{"formula": "yttrium orthotantalate(100) surface", "sg": "Pmn2_1, orthorhombic", "case": "slab thickness = 8.9 Å", "xc": "DFT (PBEsol)", "surface energy [J/m²]": 1.12}
{"formula": "SbSc2(101) surface", "sg": "P4/nmm, tetragonal", "case": "slab thickness = 14.7 Å", "xc": "SOGGA", "remark": "doubtful: it includes the strain energy of another functional's geometry", "surface energy [J/m²]": 1.62}
{"formula": "IrCoNi2Al4", "sg": "I4mm", "case": "(100) surface, 8.0 Å film", "xc": "PET-OMat-S (machine-learned potential)", "surface energy [J/m²]": 1.73}
{"formula": "BiO5RbSr2(100) surface", "sg": "Immm, orthorhombic", "case": "slab thickness = 6.3 Å", "xc": "r²SCAN+D3(BJ)", "surface energy [J/m²]": 0.90}
{"formula": "GaHf2Zn2(100) surface", "sg": "P4/mbm, tetragonal", "case": "slab thickness = 12.8 Å", "xc": "r2SCAN meta-GGA", "surface energy [J/m²]": 1.85}
{"formula": "GaIn3Te4(11-20) surface", "sg": "R-3m, rhombohedral", "case": "slab thickness = 8.6 Å", "xc": "PET-MAD-S 1.6 (machine-learned potential)", "surface energy [J/m²]": 0.22}
{"formula": "lithium monoarsenide(100) surface", "sg": "P2_1/c, monoclinic", "case": "slab thickness = 10.2 Å", "xc": "WC", "remark": "doubtful: it includes the strain energy of another functional's geometry", "surface energy [J/m²]": 0.29}
{"formula": "BaPt2CuGa4", "sg": "R-3m", "case": "(10-10) surface, 4.9 Å film", "xc": "HSE06 hybrid DFT", "remark": "doubtful: it includes the strain energy of another functional's geometry", "surface energy [J/m²]": 0.87}